Simulation summary

| compound | symmetry | system | functional | remark | result |
|---|---|---|---|---|---|
| MgO | - | Na replacing Mg paired with Ti replacing Mg, ground-state structure at each charge state q | DD-r²SCAN | not checked against measurements | charge-state +1 relaxation volume, Fermi level pinned to the valence band edge 5.3 Å³; V_rel (q = +1, EF = CBM) 15.6 Å³; lower bound over defect orientations of the formation energy change per unit tensile biaxial strain in the (001) plane, charge +1, Fermi level at VBM -88 meV/%; maximum dE_f/dε over defect orientations for biaxial tensile strain in the (001) plane, q = +1, EF at the VBM -74 meV/%; dE_f/dε for uniaxial stress ∥ [110] (ε > 0 in tension, q = +1, EF = E_VBM, min. over orientations) -46 meV/%; max ∂E_form/∂ε for [110] uniaxial stress, tension positive, maximum taken over orientations, charge state q = +1, εF = VBM -23 meV/% |
| GaN | - | Ca replacing Ga paired with Zn replacing Ga, ground-state structure at each charge state q | DD-r²SCAN | not checked against measurements | charge-state -1 relaxation volume, Fermi level pinned to the valence band edge 12.5 Å³; V_rel (q = -1, EF = CBM) 6.5 Å³; linear strain dependence of the formation energy under in-plane biaxial tension on (001), defect charge -1, Fermi level pinned at the valence band edge -278 meV/%; dE_f/dε for uniaxial stress ∥ [100] (ε > 0 in tension, q = -1, EF = E_VBM, min. over orientations) -95 meV/%; max ∂E_form/∂ε for [100] uniaxial stress, tension positive, maximum taken over orientations, charge state q = -1, εF = VBM -92 meV/% |
| CdTe | - | W replacing Cd, ground-state structure at each charge state q | DD-r²SCAN | not checked against measurements | charge-state +2 relaxation volume, Fermi level pinned to the valence band edge 6.9 Å³; V_rel (q = +2, EF = CBM) 33.7 Å³; linear strain dependence of the formation energy under in-plane biaxial tension on (001), defect charge +2, Fermi level pinned at the valence band edge -12 meV/%; strain derivative of the defect formation energy under uniaxial tension along [110], charge state +2, Fermi level at the VBM -6 meV/% |
| β-Ga2O3 | C2/m | Ge on Ga's site next to N on O's site, in its lowest form at each charge | DFT (r2SCAN) | not checked against measurements | relaxation volume ΔV_rel of the 0 charge state 1.1 Å³; biaxial strain coefficient of the formation energy, (001) plane, tensile strain positive, charge state q = 0 -27 meV/%; dE_f/dε (uniaxial stress ∥ [100], tensile ε > 0, q = 0) -25 meV/% |
| Si2N2O | Cmc21 | B on Si's site next to a vacancy of O, in its lowest form at each charge | DD-r²SCAN | not checked against measurements | charge-state -1 relaxation volume, Fermi level pinned to the valence band edge -3.1 Å³; V_rel (q = -1, EF = CBM) -13.2 Å³; linear strain dependence of the formation energy under in-plane biaxial tension on (001), defect charge -1, Fermi level pinned at the valence band edge -5 meV/%; strain derivative of the defect formation energy under uniaxial tension along [100], charge state -1, Fermi level at the VBM -52 meV/% |
| zircon-type ZrSiO4 | - | F replacing O paired with the Si vacancy, ground-state structure at each charge state q | DD-r²SCAN | not checked against measurements | relaxation volume ΔV_rel of the 0 charge state 2.7 Å³ |
| trigonal Ta2C | #164 | Cl bound to the Ta vacancy, Cl adjacent to 3 Ta and 3 C | DFT (r2SCAN) | rough, from a coarse k-mesh | Ω_rel 3.5 Å³ |
| ZnO | - | Sn replacing Zn paired with the H interstitial, ground-state structure at each charge state q | DD-r²SCAN | not checked against measurements | charge-state +1 relaxation volume, Fermi level pinned to the valence band edge 14.2 Å³; V_rel (q = +1, EF = CBM) 16.7 Å³; linear strain dependence of the formation energy under in-plane biaxial tension on (001), defect charge +1, Fermi level pinned at the valence band edge -179 meV/%; dE_f/dε for uniaxial stress ∥ [100] (ε > 0 in tension, q = +1, EF = E_VBM, min. over orientations) -66 meV/%; max ∂E_form/∂ε for [100] uniaxial stress, tension positive, maximum taken over orientations, charge state q = +1, εF = VBM -16 meV/% |
| cubic Y2O3 | - | Co replacing Y, ground-state structure at each charge state q | DD-r²SCAN | not checked against measurements | charge-state -2 relaxation volume, Fermi level pinned to the valence band edge 3.7 Å³; V_rel (q = -2, EF = CBM) -5.7 Å³ |
| cubic Sc2O3 | - | Ga interstitial, in the lowest-energy configuration along its migration path | hybrid DFT (HSE06) | not checked against measurements | charge-state +3 relaxation volume, Fermi level pinned to the valence band edge 8.8 Å³; V_rel (q = +3, EF = CBM) 12.7 Å³ |
| monoclinic ZrO2 | - | Ge replacing Zr paired with Si replacing Zr, ground-state structure at each charge state q | DD-r²SCAN | not checked against measurements | charge-state -2 relaxation volume, Fermi level pinned to the valence band edge 18.7 Å³; V_rel (q = -2, EF = CBM) 18.1 Å³; linear strain dependence of the formation energy under in-plane biaxial tension on (001), defect charge -2, Fermi level pinned at the valence band edge -51 meV/%; strain derivative of the defect formation energy under uniaxial tension along [100], charge state -2, Fermi level at the VBM -173 meV/% |
| tetragonal MoSi2 | #139 | H bound to the Mo vacancy, H in 1-fold Si coordination | DFT (r2SCAN) | rough, from a coarse k-mesh | Ω_rel 0.0 Å³ |
| monoclinic HfO2 | - | Si replacing Hf paired with Si replacing Hf, ground-state structure at each charge state q | DD-r²SCAN | not checked against measurements | charge-state +1 relaxation volume, Fermi level pinned to the valence band edge -2.0 Å³; V_rel (q = +1, EF = CBM) -0.8 Å³ |
| cubic TiN | #225 | P bound to the N vacancy, P in 6-fold Ti coordination | DFT (r2SCAN) | rough, from a coarse k-mesh | Ω_rel 12.3 Å³ |
| GaAs | - | As on the Ga site paired with Mg replacing Ga, ground-state structure at each charge state q | DD-r²SCAN | - | relaxation volume ΔV_rel of the 0 charge state 14.3 Å³; lower bound over defect orientations of the formation energy change per unit tensile biaxial strain in the (001) plane, defect charge 0 -77 meV/%; max. slope of formation energy vs. (001) biaxial tensile strain across orientational variants of the defect, charge 0 -77 meV/%; dE_f/dε for uniaxial stress ∥ [110] (ε > 0 in tension, q = 0, min. over orientations) -51 meV/%; strain sensitivity of the defect formation energy under [110] uniaxial tensile stress, signed maximum over orientations (q = 0) -25 meV/% |
| Ge | - | substitutional Au atom, ground-state structure at each charge state q | DD-r²SCAN | the spin is unsure | charge-state +1 relaxation volume, Fermi level pinned to the valence band edge 3.9 Å³; V_rel (q = +1, EF = CBM) 11.7 Å³; lower bound over defect orientations of the formation energy change per unit tensile biaxial strain in the (001) plane, charge +1, Fermi level at VBM -92 meV/%; maximum dE_f/dε over defect orientations for biaxial tensile strain in the (001) plane, q = +1, EF at the VBM 113 meV/%; dE_f/dε for uniaxial stress ∥ [110] (ε > 0 in tension, q = +1, EF = E_VBM, min. over orientations) -45 meV/%; max ∂E_form/∂ε for [110] uniaxial stress, tension positive, maximum taken over orientations, charge state q = +1, εF = VBM 55 meV/% |
| AlN | - | Mg replacing Al paired with Mg replacing Al, ground-state structure at each charge state q | DFT (r2SCAN) | not checked against measurements | relaxation volume ΔV_rel of the 0 charge state 9.6 Å³; biaxial strain coefficient of the formation energy, (001) plane, tensile strain positive, charge state q = 0 -313 meV/%; dE_f/dε for uniaxial stress ∥ [100] (ε > 0 in tension, q = 0, min. over orientations) -130 meV/%; strain sensitivity of the defect formation energy under [100] uniaxial tensile stress, signed maximum over orientations (q = 0) -102 meV/% |
| beta-Si3N4 | P63/m | Si on N's site next to Si on N's site, in its lowest form at each charge | DD-r²SCAN | not checked against measurements | charge-state -2 relaxation volume, Fermi level pinned to the valence band edge 22.4 Å³; V_rel (q = -2, EF = CBM) 17.9 Å³; linear strain dependence of the formation energy under in-plane biaxial tension on (001), defect charge -2, Fermi level pinned at the valence band edge -517 meV/%; dE_f/dε for uniaxial stress ∥ [100] (ε > 0 in tension, q = -2, EF = E_VBM, min. over orientations) -411 meV/%; max ∂E_form/∂ε for [100] uniaxial stress, tension positive, maximum taken over orientations, charge state q = -2, εF = VBM 189 meV/% |
| sapphire (Al2O3) | - | Y replacing Al paired with Zr replacing Al, ground-state structure at each charge state q | DFT (r2SCAN) | not checked against measurements | charge-state -1 relaxation volume, Fermi level pinned to the valence band edge 29.3 Å³; V_rel (q = -1, EF = CBM) 21.4 Å³ |
| rhombohedral LaAlO3 | #167 | Ca replacing La paired with Ca replacing La, ground-state structure at each charge state q | DD-r²SCAN | rough, as the host's stress is far from linear; not checked against measurements | charge-state -1 relaxation volume, Fermi level pinned to the valence band edge -3.8 Å³; V_rel (q = -1, EF = CBM) -2.5 Å³ |
| cubic Pd | #225 | P_i diffusion, at the highest-energy saddle point for 3D diffusion, P coordinated by 6 Pd | DFT (r2SCAN) | run without spin, though r2SCAN would give the crystal moments; rough, from a coarse k-mesh | Ω_rel 22.2 Å³ |
| Si | - | substitutional In atom paired with a substitutional Sb atom, ground-state structure at each charge state q | DFT (r2SCAN) | - | relaxation volume ΔV_rel of the 0 charge state 22.8 Å³; biaxial strain coefficient of the formation energy, (001) plane, tensile strain positive, charge state q = 0 -175 meV/%; dE_f/dε for uniaxial stress ∥ [110] (ε > 0 in tension, q = 0, min. over orientations) -87 meV/%; strain sensitivity of the defect formation energy under [110] uniaxial tensile stress, signed maximum over orientations (q = 0) -77 meV/% |
| 4H-SiC | P63mc | Be on Si's site next to Ga on Si's site, in its lowest form at each charge | hybrid DFT (HSE06) | the pair may not be bound; not checked against measurements | charge-state -2 relaxation volume, Fermi level pinned to the valence band edge 4.2 Å³; V_rel (q = -2, EF = CBM) 3.4 Å³; linear strain dependence of the formation energy under in-plane biaxial tension on (001), defect charge -2, Fermi level pinned at the valence band edge -16 meV/%; dE_f/dε for uniaxial stress ∥ [100] (ε > 0 in tension, q = -2, EF = E_VBM, min. over orientations) -36 meV/%; max ∂E_form/∂ε for [100] uniaxial stress, tension positive, maximum taken over orientations, charge state q = -2, εF = VBM 37 meV/% |
| HfZrO4 | Pc | C on O's site next to Y on Zr's site, an ordered alloy, in its lowest form at each charge | DFT (r2SCAN) | not checked against measurements | charge-state -1 relaxation volume, Fermi level pinned to the valence band edge 10.1 Å³; V_rel (q = -1, EF = CBM) 8.0 Å³; linear strain dependence of the formation energy under in-plane biaxial tension on (001), defect charge -1, Fermi level pinned at the valence band edge -79 meV/%; strain derivative of the defect formation energy under uniaxial tension along [100], charge state -1, Fermi level at the VBM -55 meV/% |